DFT (PBEsol) predicts that Hf$_{44}$PtB$_{90}$ [No. 65] has a cell volume per atom of 9.7 Å³ per atom.
r2SCAN meta-GGA gives Gd3LuMo6O24 [P1] a cell volume per atom of 13.6 Å³ per atom.